In6S7 (space group P21/m), temperature: 300
functional: r2SCAN meta-GGA
lattice thermal conductivity in its best direction at 300 K by the Boltzmann equation in r2SCAN: 1.02 W/(m K)
mean lattice thermal conductivity with one isotope of each element at 300 K by the Boltzmann equation in r2SCAN: 0.67 W/(m K)
share of the heat-carrying phonons' scattering that is by four-phonon collisions at 300 K by the Boltzmann equation in r2SCAN: 17.9 %
free path beyond which half of the heat is carried at 300 K by the Boltzmann equation in r2SCAN: 2.8 nm
lattice thermal conductivity along a at 300 K by the Boltzmann equation in r2SCAN: 0.56 W/(m K)
lattice thermal conductivity along b at 300 K by the Boltzmann equation in r2SCAN: 1.02 W/(m K)

Pb2Bi2O2S3 (space group C2/m), temperature: 900, bands: hse06, doping: 19
functional: r2SCAN's bands fitted to HSE06's (with spin-orbit coupling)
band gap of the bands used, in HSE06 with spin-orbit coupling, negative for an overlap: 1.31 eV

Rb2Mn3O4 (space group C2/c)
functional: HSE06 hybrid DFT
remark: without scattering by spins
lattice thermal conductivity along a at 300 K by the Boltzmann equation in HSE06: 1.18 W/(m K)
lattice thermal conductivity along b at 300 K by the Boltzmann equation in HSE06: 1.53 W/(m K)
lattice thermal conductivity along c at 300 K by the Boltzmann equation in HSE06: 1.95 W/(m K)
mean lattice thermal conductivity with one isotope of each element at 300 K by the Boltzmann equation in HSE06: 1.58 W/(m K)
lattice thermal conductivity in its best direction at 300 K by the Boltzmann equation in HSE06: 2.04 W/(m K)

Nd3Ni2Ge2 (space group Pbcm)
functional: r2SCAN meta-GGA
remark: 4f moments left out; the magnetic order is undecided
largest atomic moment: 0.10 μB
magnetisation: 0.06 T
size of the spin polarisation at Fermi level: 19 %

AgBiO2 (space group P21/m)
functional: vdW-DF3-opt2
density: 8.10 g/cm³
energy above competing phases: 13 meV/atom

Tl2ZnSnTe4 (space group I-42m), (110) surface
functional: r2SCAN+rVV10
remark: may be polar
surface energy: 0.56 J/m²

La3SmCr4O12 (space group Pm)
functional: r2SCAN+U, with HSE06's ε∞
static permittivity: 20.0

TiNbGa (space group P63/mmc)
functional: r2SCAN meta-GGA
bulk modulus: 154 GPa